Q: What does HSE06-D3(BJ)//r2SCAN+rVV10 give for the reaction O-H* + O-Ni(acac)* → (O)2Ni* + Hacac (later ligand exchange; following O-H* + Ni(acac)2 → O-Ni(acac)* + Hacac; the grafted Ni is bonded to one O, one OH and one Si of the surface) on amorphous SiO2 with 4.1 OH per nm² (1.45 nm² cell) (remark: r2SCAN+rVV10 missed its lab check on barriers; a second program differs on some of this step's energies; a spin crossing wasn't calculated; a structure isn't fully relaxed; one patch of a glass that a learned potential made)?
A: The activation barrier is 0.92 eV and the reverse barrier (from the adsorbed products) is 0.05 eV.

Q: What does PBEsol on r2SCAN+rVV10 geometries give for free-standing wz-AlN(0001) (bulk space group P6_3mc, thickness of 7 cation layers) (2×2 cell of 33 Å², terminated by 3 OH⁻ (positive face) and 3 H⁺ (negative face), with 1 Al replaced by Ga in the surface cation layer at the positive face) (remark: not checked against measurements)?
A: The solution energy (taking up wurtzite GaN and giving off wurtzite AlN) is 0.079 eV per Ga.

Q: What does binary-encounter-Bethe (BEB) theory on G0W0 levels//ωB97X-D3(BJ) give for gaseous As(NHMe)3 (name: tris(methylamino)arsine) (remark: not checked against measurements)?
A: The total electron-impact ionization cross section at 10 eV is 0.527 Å², the total electron-impact ionization cross section at 12 eV is 1.60 Å², the total electron-impact ionization cross section at 15 eV is 3.75 Å², the total electron-impact ionization cross section at 20 eV is 8.43 Å², the total electron-impact ionization cross section at 30 eV is 15.1 Å² and the total electron-impact ionization cross section at 50 eV is 20.5 Å².

Q: What does r2SCAN on r2SCAN+rVV10 geometries give for one H2 molecule in vitreous Hf2Si2O5N2 (lowest-energy site in one cell, centered 2.18 Å from the nearest atom of the pristine glass, shortest contact H–Hf 2.20 Å) (remark: not checked against measurements; a learned potential made the glass)?
A: The solution energy (from the free gas, negative if bound) is 0.00 eV.

Task: estimate the DFT-r2SCAN result for an O atom (bonded to 2 In and 2 Zn; 3.65 Å from the defect) at interstitial H (charge -1; as H on metal; nearest metals Zn at 1.7 Å, Zn at 1.9 Å, In at 2.3 Å, Zn at 2.5 Å and Zn at 3.1 Å) in amorphous In-Ga-Zn oxide (In:Ga:Zn = 5:1:6) (remark: not checked against measurements; a learned potential made the glass; usually not the lowest form at this charge; includes a lasting rearrangement of the glass; without the cell's charged background, about 0.2 eV higher per unit of positive charge; with the core hole its sign may differ).
Answer: initial-state O 1s binding-energy shift (relative to its element's mean in the defect-free film) 0.09 eV and initial-state O 1s binding-energy shift (relative to the same atom without the defect) 0.17 eV

Task: estimate the HSE06 on r2SCAN geometries result for an O atom (bonded to 3 Ga; 2.66 Å from the defect) at an O vacancy holding one H (charge +1; as H on metal; the missing O was bonded to 3 Ga; nearest metals Ga at 1.8 Å, Ga at 2.2 Å, Ga at 2.3 Å, Ga at 3.1 Å and Ga at 3.6 Å) in amorphous-phase Ga2O3 (remark: such values missed their lab check; a learned potential made the glass).
Answer: quadrupole coupling C_Q of ¹⁷O 6.37 MHz

Q: What does LAK on r2SCAN geometries give for an O atom (bonded to 1 In and 3 Zn at 1.93 to 2.12 Å) in a-In-Zn-O (cation ratio In:Zn = 1:3) (melt-quench model no. 6, without defects) (remark: such values missed their lab check; a learned potential made the glass)?
A: The quadrupole coupling C_Q of ¹⁷O is 2.03 MHz.

Q: What does harmonic transition-state theory on RPBE//rev-vdW-DF2 give for Cl loss from SiH3Cl* to give SiH3* and Cl* on the Si-terminated (10-12) facet of NbSi2 already carrying 5.2 I adatoms per nm² (1.53 nm² of surface per periodic cell) (remark: the saddle has no imaginary mode on a rigid slab; the surface itself rearranges; the layer rearranges into a higher form than its reference, and a lower one may exist; the reactant is unbound in this method, so this means little)?
A: The log10 of the forward rate constant in s⁻¹ (200 °C) is 5.1, the log10 of the forward rate constant in s⁻¹ (300 °C) is 6.1 and the log10 of the forward rate constant in s⁻¹ (400 °C) is 6.8.

Task: estimate the ωB97M-V/C-PCM//B3LYP-D4 result for the aqueous cleavage of the Si-N bond of Si(OH)3-N(SiH3)2 (a cluster model of silicon nitride) by acetic acid (3 further explicit waters, etchant at 1 mol/L, associative path) (remark: this method missed its lab check; the change with temperature is unreliable; ωB97M-V's Si-N barriers are far below those from measured etch rates).
Answer: log10 of the Eyring rate per bond in s⁻¹ (80 °C, 1 mol/L of etchant) -1.1

Task: estimate the RPBE//rev-vdW-DF2 result for the reaction Cu(hfac)(cod)(g) + 1/2 chd(g) → Cu(s) + Hhfac(g) + cod(g) + 1/2 C6H6(g) (Hhfac: hexafluoroacetylacetone (enol), chd: 1,3-cyclohexadiene, cod: 1,5-cyclooctadiene, hfac: hexafluoroacetylacetonate) (remark: this method missed its lab check, putting depositions too far uphill).
Answer: electronic reaction energy -0.40 eV, reaction free energy with each gas at 1 bar (200 °C) -1.24 eV, reaction free energy with each gas at 1 bar (300 °C) -1.41 eV and reaction free energy with each gas at 1 bar (400 °C) -1.57 eV

Q: What does LDA on rescaled PBEsol geometries give for the (501) surface of W [Im-3m] (unreconstructed, vicinal to (100)) (remark: not checked against measurements)?
A: The surface energy is 4.3 J/m².
In experiments on W (Im-3m), the mean surface energy is 2.9 J/m² (crystal-vapour).

Task: estimate the r2SCAN on HSE06 geometries result for cobalt incorporated on the hafnium sublattice in hafnon (hafnium orthosilicate) (charge 0, spin 5/2, about Cs symmetry, nucleus: O with 1 Si at 1.63 Å, 1 Co at 1.98 Å and 1 Hf at 2.23 Å, 1.98 Å from the atom with the most spin) (remark: the sign means little, as η is near 1).
Answer: quadrupole coupling eQVzz/h of ¹⁷O -2.73 MHz

Q: What does DFT-HSE06 give for iron incorporated on the zirconium sublattice in monoclinic zirconium dioxide [P21/c] (charge -2, spin 2, about C1 symmetry, nucleus: Zr with 7 O at 1.96 to 2.34 Å, 3.87 Å from the atom with the most spin) (remark: hardly checked against measurements for such a metal; the isotropic part lacks core polarization)?
A: The axial ⁹¹Zr hyperfine coupling b (A∥ = a + 2b) is -0.22 MHz.

Q: What does rev-vdW-DF2 give for the surface reaction CH2CCH* → CH2C* + CH* on tetragonal MoSi2(110) (Mo/Si termination) (remark: this method missed its lab check)?
A: The activation barrier from the adsorbed reactant is 1.42 eV.

Q: What does r2SCAN on HSE06 geometries give for La on Hf's site next to a vacancy of O in HfZrO4 [Pc] (polar orthorhombic phase, Hf and Zr in alternate (001) planes, charge +2, spin 1/2, on the O site with 2 Hf and 1 Zr at a mean 2.11 Å, about C1 symmetry, nucleus: Hf with 7 O at 2.01 to 2.24 Å, 2.2 Å from the atom with the most spin) (remark: the defect's images may have set the spin's place)?
A: The net spin on the atom (in its Voronoi cell) is -0.015 electrons.

Q: What does detailed balance with unit sticking on rev-vdW-DF2 give for Si/Ti-terminated Ti5Si3(0001) with adsorbed CH3CHCH2 (remark: this method missed its lab check on binding energies; the program warned about an electronic state)?
A: The log10 of the desorption rate constant in s⁻¹ (200 °C) is -2.1, the log10 of the desorption rate constant in s⁻¹ (300 °C) is 1.3 and the log10 of the desorption rate constant in s⁻¹ (400 °C) is 3.7.